{"compound": "cubic RbTlRuF6", "space_group": "#216", "system": "constrained to the KTlRuF6 lattice", "method": "DFT-r2SCAN", "net magnetization [μB per atom]": 0.22}
{"compound": "tetragonal SrLa3Mg4", "space_group": "#141", "method": "r2SCAN+SOC", "density of electronic states g(E) within roughly 0.4 eV on either side of the Fermi level [states/eV per atom]": 1.006}